First-principles data

crystal & symmetry & system & theory & remark & result \\
\hline
AlIn$_{4}$SbAs$_{6}$ & C222 & - & LAK & - & electronic density of states near the Fermi level (within about 0.4 eV) 0.157 states/eV per atom \\
ordered Ta$_{0.5}$Nb$_{0.5}$As$_{0.375}$P$_{0.625}$ & Pm & -0.8% uniaxial strain along [100] & r²SCAN+rVV10 & - & electronic density of states near the Fermi level (within about 0.4 eV) 0.198 states/eV per atom \\
WMoGe2Si2 & Cm & - & r2SCAN & - & electronic density of states near the Fermi level (within about 0.4 eV) 0.136 states/eV per atom \\
L10 NiPd & - & - & LDA & - & electronic density of states near the Fermi level (within about 0.4 eV) 1.540 states/eV per atom; degree of spin polarisation around E$_{F}$ -53.08 %; largest local spin magnetic moment μ$_{spin}$ 0.781 μ_B \\
spinel V$_{3}$O$_{4}$ & - & - & LDA & - & electronic density of states near the Fermi level (within about 0.4 eV) 0.955 states/eV per atom; degree of spin polarisation around E$_{F}$ 23.28 %; largest local spin magnetic moment μ$_{spin}$ 1.257 μ_B \\
Mo$_{4}$Ti$_{8}$CN$_{3}$ & P-3m1 & - & r2SCAN & - & electronic density of states near the Fermi level (within about 0.4 eV) 0.835 states/eV per atom \\
ordered FeGe$_{1.5}$Si$_{0.5}$ & Fmm2 & - & PBEsol & - & electronic density of states near the Fermi level (within about 0.4 eV) 0.459 states/eV per atom; largest local spin magnetic moment μ$_{spin}$ 1.188 μ_B \\
Co3NiSi8 & I4/mmm & - & PBE & doubtful & electronic density of states near the Fermi level (within about 0.4 eV) 0.269 states/eV per atom \\
ordered Zr$_{0.5}$Ti$_{0.5}$CrFe & Amm2 & -1% biaxial strain in the (010) plane & PBE & - & electronic density of states near the Fermi level (within about 0.4 eV) 1.089 states/eV per atom; degree of spin polarisation around E$_{F}$ -0.95 %; largest local spin magnetic moment μ$_{spin}$ 1.224 μ_B; E$_{strain}$ 2.336 meV per atom; mean in-plane stress (negative in compression) -2.686 GPa \\
Pb5Si3C4 & Pm & - & PBE & - & electronic density of states near the Fermi level (within about 0.4 eV) 0.293 states/eV per atom \\
MoTiSe3Te & P21/m & -0.5% uniaxial strain along [100] & r²SCAN+rVV10 & - & electronic density of states near the Fermi level (within about 0.4 eV) 0.285 states/eV per atom \\
MoW$_{2}$NbSe$_{8}$ & P3m1 & -3.6% biaxial strain in the (0001) plane & LDA & - & electronic density of states near the Fermi level (within about 0.4 eV) 0.265 states/eV per atom \\